DFT-HSE06 gives C on O's site in α-Al2O3 (R-3c) (charge +3, spin 1/2, about C1 symmetry, nucleus: O with 4 Al at 1.85 to 2.00 Å, 2.51 Å from the atom with the most spin) a ¹⁷O A_iso of -16.9 MHz, an anisotropic part b of the ¹⁷O hyperfine interaction (A∥ = a_iso + 2b) of -6.69 MHz, a ¹⁷O quadrupolar coupling constant CQ of 2.78 MHz, a η of 0.29, a Voronoi spin population of the atom of 0.040 electrons and a l = 0 projected spin population in the atom's PAW sphere of 0.002 electrons.
PBE0-D3(BJ)//ωB97X-D3(BJ) gives gaseous WFCl2 (name: dichlorofluorotungsten) (remark: not checked against measurements) a vertical ionisation energy (VIE) of 8.63 eV and a vertical electron affinity (VEA) of 1.22 eV.
DFT-PBEsol predicts that the band of the antisymmetric B-Cl stretch of Cl bonded to B (one mode per cell) at the reacting site after the step BCl3(g) → BCl2* + Cl* (at the two atoms of one dimer (bare Si and bare Si)) on Si(001)-2×1 with all other surface sites capped by H (2.4 nm² cell) (remark: the product may have lower forms) has a band position (harmonic approximation) of 893 cm-1.
PBE0-D3(BJ) on r2SCAN+rVV10 geometries predicts that one N2 molecule in a-SiO2 (normal density, bond-switching model) (at one cell's lowest site, centred 2.82 Å from the nearest atom of the undisturbed glass, closest contact N to O 2.89 Å) (remark: not checked against measurements; the glass is a bond-switching model) has a solution energy (relative to the free gas, negative if bound) of -0.23 eV.
transition-state theory on rev-vdW-DF2//r2SCAN+rVV10 predicts that the etch step CF4(g) → CF3 (on 1 Ir) + F (on 1 Ir) (CF4 breaking its C-F bond) on (111)-oriented iridium with a clean surface (1.02 nm² cell) (remark: not checked against measurements) has a base-10 logarithm of the forward rate per unoccupied site in s⁻¹, from the gas at 1 Torr, 25 °C of -28.7, a base-10 logarithm of the forward rate per unoccupied site in s⁻¹, from the gas at 1 Torr, 250 °C of -14.5, a base-10 logarithm of the forward rate per unoccupied site in s⁻¹, from the gas at 1 Torr, 600 °C of -6.6 and a lg(k/s⁻¹) at 25 °C, reactant already adsorbed of -20.8.
r2SCAN + Boltzmann transport with a constant mean free path gives Nb2PdS6 (C2/m) (r2SCAN structure, axes b < c < a) (remark: not checked against measurements; without dispersion, so weakly bound layers or chains may lie too far apart; it has a gap, or nearly one, in some functional, so may be no metal) an orbital contribution to the transverse MR ratio (3-axis avg., B·λ = 100 T·nm) of 2.4 %, an orbital contribution to the transverse MR ratio (3-axis avg., B·λ = 1000 T·nm) of 56 %, an ordinary (orbital) longitudinal magnetoresistance averaged over three axes at a field–mean-free-path product of 100 T nm of 2.9 % and an ordinary (orbital) longitudinal magnetoresistance averaged over three axes at a field–mean-free-path product of 1000 T nm of 50 %.
DFT-r2SCAN predicts that the (Ge_Si–V_N) defect complex in β-silicon nitride (P63/m) (on the N site with 3 Si neighbours at a mean 1.74 Å, net spin 0 μB at charge +1 and 1 μB at charge 0, in a metastable form at charge 0) (remark: such barriers missed their lab check, and real ones can be far lower) has a classical activation energy for electron capture at charge +1, from the CC diagram of 0.78 eV, a Marcus-theory energy barrier to electron capture, initial charge +1 of 0.64 eV, a classical hole capture barrier at charge 0 from the configuration coordinate diagram of 1.38 eV and a Marcus barrier for hole capture in charge state 0 of 1.19 eV.
DFT-r2SCAN gives a Ru_W center in W (tungsten) (Pm-3n) (the lowest of the inequivalent sites) (remark: not checked against measurements) a Ru defect formation energy (reference: elemental bulk Ru) of -0.02 eV.
DFT-PBEsol gives an As_P center in zinc blende aluminum phosphide (neutral) an As–Al distance to the 4 nearest Al neighbors of 2.43 Å and a k_stretch(As–Al) for the 4 nearest Al atoms of 6.4 eV/Å².
transition-state theory on RPBE//r2SCAN+rVV10 predicts that the reaction O-AlCl2* + H2O → O-AlCl(OH)* + HCl (co-reactant's ligand exchange; following O-H* + AlCl3 → O-AlCl2* + HCl; the grafted Al is bonded to one O and one OH of the surface) on amorphous InGaZnO4 surface bearing 6.9 OH groups per nm² (1.16 nm² cell) (remark: r2SCAN+rVV10 missed its lab check on barriers; a higher saddle may lie on the way; one patch of a glass that a learned potential made; the barrier may be largely the molecule's release from another site; the products lie above the transition state) has a common logarithm of the rate constant in s⁻¹ for the adsorbed reactant to cross the barrier at 300 °C of 5.2 and a common logarithm of the rate constant in s⁻¹ for the adsorbed reactant to cross the barrier at 400 °C of 6.3.
HSE06 (partly with r2SCAN force constants) + T-matrix and Boltzmann transport predicts that a B_i center in 3C-silicon carbide (F-43m) (charge +1, no free-carrier scattering) (remark: the same calculation in r2SCAN missed its lab check on dopants that give free carriers; the defect's scattering is probably a little low; may not be converged in the phonon mesh; from a small supercell, whose images affect the defect strongly) has a defect concentration at which κ_latt(300 K) is 10% below its defect-free value of 8.9e+18 per cm³ and a defect concentration at which κ_latt(300 K) is 50% below its defect-free value of 1.8e+20 per cm³.
PBEsol + Kubo-Greenwood predicts that chemical (antisite) disorder in RuAl (ruthenium aluminide) (Pm-3m) (long-range order parameter 0.00, where 1 is ordered and 0 random, atoms at rest, averaged over directions) (remark: not checked against measurements; run without spin, though such a defect may be magnetic; a cell changed shape, which a film might not allow) has an electrical resistivity in the T → 0 limit of 183 μΩ cm.
r2SCAN+rVV10//rev-vdW-DF2 predicts that MoHCp2 adsorbed on Mo/N-terminated β-Mo2N(001) (remark: the same calculation in rev-vdW-DF2 missed its lab check) has a formation energy with Mo(s), CH4(g) and H2(g) as reference states of 9.70 eV.
HSE06 on r2SCAN geometries gives a Ga atom (bonded to 4 O; 3.70 Å from the defect) at an O vacancy holding one H (charge +1; as H on metal; the missing O was bonded to 3 In and 1 Zn; nearest metals Zn at 1.8 Å, In at 2.1 Å, In at 2.5 Å, In at 2.6 Å and Zn at 3.6 Å) in a-In–Ga–Zn–O with cation ratio In:Ga:Zn = 3:1:2 (remark: such values missed their lab check; a learned potential made the glass) a ⁷¹Ga C_Q of 12.7 MHz.
LC-ωPBE-D3(BJ)/SMD//B3LYP-D4 gives Sn-O bond breaking by NH3(aq) in SnO2 modeled as a Sn(OH)3-OSn(OH)3 cluster (3 further explicit waters, etchant at 1 mol/L, a path on which the metal first binds the new group) (remark: this method missed its lab check; includes the metal's uptake of water; the metal may hold too few waters; forms with a further bridge, which can be much lower, were left out) a ΔG of the reactant complex vs. separated reactants (25 °C) of -92.3 kJ mol⁻¹, a free energy of the Sn–N bond-forming transition state TS1 relative to the isolated reactants at 25 °C of -49.1 kJ mol⁻¹, a ΔG of the intermediate vs. separated reactants (bond intact, new ligand other than H2O on the metal, 25 °C) of -122.2 kJ mol⁻¹, a ΔG(isolated reactants → transition state 2) for cleavage of the Sn–O bond at 25 °C of -65.5 kJ mol⁻¹ and a G_rel of the product complex (25 °C, reference: infinitely separated reactants) of -72.1 kJ mol⁻¹.
PBE0-D3(BJ)//ωB97X-D3(BJ) predicts that the gas-phase adduct of CoCl2 with HI preceding protonolysis to CoClI and HCl (quartet) (remark: not checked against measurements) has an enthalpy change from the free reactants at 298 K of -42.8 kJ mol⁻¹.